Computed values

LDA gives Sc2AsO (R-3m) (remark: doubtful: it includes the strain energy of another functional's geometry) a ΔEf of -2.20 eV atom⁻¹. r²SCAN gives Co4NiCu2 (R-3m) (remark: doubtful: it includes the strain energy of another functional's geometry) a ΔEf of 0.04 eV atom⁻¹.